Computed values

In6P2As3Sb (Pmm2) by DFT-r2SCAN -> Debye temperature from elastic constants 254.2 K
intermetallic Ag3Cu4(010) surface (Cm), d_slab = 4.1 Å by DFT-r2SCAN -> E_surf 1.37 J m-2
intermetallic Ca2AgZn3Sn4 (C222), Ge_Sn center (site 2 of 3), 1 of 12 replaced by DFT (LDA) -> substitution energy E_sub -0.02 eV
In4GaTe4Se (Imm2), In_Te[0] center (site 2 of 4), 30-atom supercell, elemental reference states by r2SCAN+SOC (remark: doubtful: it includes the strain energy of another functional's geometry) -> E_f 0.43 eV
intermetallic Mg4Zn3 (R-3), Ag_Mg center (next to 8 Mg and 6 Zn), 1 of 16 replaced by r2SCAN+rVV10+SOC -> density of states within about 0.4 eV of the Fermi energy 0.275 states/eV per atom
TaPt3S4Se4 (P3m1), Te_S center (site 4 of 4), 1 of 12 replaced by MS1 -> density of states within about 0.4 eV of the Fermi energy 0.185 states/eV per atom
intermetallic Zr2PtPdGa2(11-20) surface (P-6m2), d_slab = 8.9 Å by DFT-HSE06 (remark: doubtful: it includes the strain energy of another functional's geometry) -> E_surf 1.92 J m-2
PtTe, (101) film, about 14 Å thick, with Se for the outermost Te by vdW-DF-cx -> electron affinity (EA) 5.12 eV
Ba2ScAsO6 (Fm-3m), P_As center, 1 of 4 replaced by DFT-PBEsol -> substitution energy E_sub -1.81 eV
TiSiO4, thin film exposing the (010) face, roughly 9 angstroms thick, using the ordered phase's crystallographic axes, outermost oxygen atoms replaced by sulfur by DFT-r2SCAN -> calculated band gap 0.86 eV
vanadium platinum nitride V3PtN (C2/m), (100) slab, d_slab = 4.4 Å by HSE03 -> E_vac − E_F 4.71 eV
Cs8K2Cu2O4TeS (I4/mmm) by DFT-r2SCAN (remark: doubtful) -> hole conductivity effective mass (directional harmonic mean) 2.265 m0